Simulation summary

La2Ni4P3 (I-4m2, #119), (100) surface, film thickness 7.9 Å | r²SCAN+rVV10 | work function 3.77 eV
LaRh6Se8 (R-3, #148), neutral interstitial C atom, 30-atom supercell, referenced to the pure elements | r²SCAN-L (remark: doubtful: it includes the strain energy of another functional's geometry) | defect formation energy 2.43 eV
Pt6GaGe (I-42m), neutral Ga vacancy, 32-atom cell | TM | density of states within about 0.4 eV of the Fermi level 0.587 states/eV per atom
TiGeO4 (Pmc21), Se substituting for O (next to 2 Ge and 1 Ti), 1 in 16 | DFT (LDA) (remark: doubtful: it includes the strain energy of another functional's geometry) | substitution energy 3.84 eV